Computed values

Calculations on Li3SmBi2 (10-10) in P-3m1, No. 164 (4.1 Å thick film) with PBEsol yield a surface energy σ of 0.82 J/m2.
With r²SCAN+D3(BJ)+SOC, we obtain for ZrTa5Mo6 (001) in Immm, No. 71 (13.6 Å thick film) a workfunction of 4.74 eV.
With r²SCAN, we obtain for MgTiCuIn in P4mm, No. 99 a formation enthalpy of -0.13 eV atom⁻¹.
Calculations on Ca3Mg4 (0001) in P63/m, No. 176 (13.6 Å thick film) with PBEsol yield a workfunction of 3.19 eV.
Calculations on Sb substituting for Te in ordered ZrS0.5Se1.25Te0.25 in P3m1, No. 156 (1/4 substitution) with HSE06+D3(BJ) yield a N(E) within ~0.4 eV of E_F of 0.112 states/eV per atom.
Calculations on Au3Ag2In2 in P-1 with WC (remark: doubtful) yield a N(E) within ~0.2 eV of E_F of 0.320 states/eV per atom.
With r²SCAN, we obtain for Ti8Cd3Cu in C2/m a formation enthalpy of -0.06 eV atom⁻¹.
Calculations on a neutral Pt vacancy in a sheet of MnPt3O8 (36-atom host supercell, chemical potentials taken from the elemental phases) with r²SCAN+rVV10 (remark: not the ground state) yield a formation enthalpy of 4.23 eV.
Calculations on Co3Si (110) in Cmcm, No. 63 (14.2 Å thick film) with HSE06 (remark: doubtful: the cells may be in different spin or electronic states, so their differences needn't come from the stated change) yield a N(E) within ~0.2 eV of E_F of 0.192 states/eV per atom, a spin polarization near the Fermi level of 36.71 % and a maximum local spin moment of 2.120 μB.
With r²SCAN, we obtain for the neutral Li interstitial in LaYbO3 perovskite (40-atom supercell) a N(E) within ~0.4 eV of E_F of 0.487 states/eV per atom.
Calculations on the (100) surface of U2Fe2Sn in P4/mbm (10.8 Å film) with HSE06 (remark: doubtful: it includes the strain energy of another functional's geometry) yield a surface energy σ of 1.73 J/m2.
With PBEsol, we obtain for Cd substituting for Al in CrFeCo4Al2 in R-3m, No. 166 (25% Cd doping) an a-axis length of 4.008 angstrom, a c lattice constant of 19.85 angstrom, an average bond length at the dopant site (8 nearest neighbors) of 2.551 angstrom and a ΔV/V (per-atom volumes) of 3.046 %.
With r²SCAN, we obtain for ordered Cs0.25Rb0.75GdSe2 in R-3m, No. 166 a calculated bandgap energy of 2.03 eV.
With vdW-DF-C09, we obtain for LaIr3Pt2 in P6/mmm, No. 191 a N(E) within ~0.4 eV of E_F of 0.855 states/eV per atom.
Calculations on Ga substituting for Ge in PdGeSe4 in P-1, No. 2 (1/6 substitution) with HSE06+D3(BJ) yield a N(E) within ~0.4 eV of E_F of 0.192 states/eV per atom.
Calculations on the (001) surface of Pt2Au2Cu3 in P-1 (12.3 Å film) with r²SCAN+SOC (remark: doubtful: it includes the strain energy of another functional's geometry) yield a surface energy σ of 1.62 J/m2.
With PBEsol, we obtain for a (110)-oriented film of ZrTiCoPd (~8 Å thick, indexed on the ordered crystal's axes) a N(E) within ~0.2 eV of E_F of 0.893 states/eV per atom.
Calculations on a neutral Si antisite on the Co site in FeCoHfSi2 in I-4m2, No. 119 (25-atom host supercell, chemical potentials taken from the elemental phases) with MACE-MPA-0 (machine-learned potential) yield a formation enthalpy of 1.61 eV.
Calculations on Pt2NiSi4 (11-20) in R-3m, No. 166 (5.7 Å thick film) with HSE06 (remark: doubtful: it includes the strain energy of another functional's geometry) yield a surface energy σ of 1.41 J/m2.
Calculations on Ru substituting for Ge in orthorhombic GeS in Pnma (1 in 16) with r²SCAN+rVV10 yield an a-axis length of 10.17 angstrom, a b lattice parameter of 3.564 angstrom, a c lattice constant of 4.516 angstrom, an average bond length at the dopant site (3 nearest neighbors) of 2.368 angstrom and a ΔV/V (per-atom volumes) of -3.446 %.
Calculations on Ba2RhPdGa in P4/nmm, No. 129 with PBEsol+DMFT yield a calculated bandgap energy of 0.00 eV.
With PET-OMat-S (machine-learned potential), we obtain for ordered KSbS0.5TeSe0.5 in P1, No. 1 a bulk modulus K of 11 GPa.
With r²SCANh, we obtain for ScGeNbO6 in P42nm, No. 102 a calculated widest DOS gap near the Fermi level E_F of 3.452 eV and a calculated energy gap between occupied and unoccupied states of 3.452 eV.
With HISS, we obtain for Y6ZnTe3S2 in C2/m, No. 12 a N(E) within ~0.4 eV of E_F of 0.310 states/eV per atom.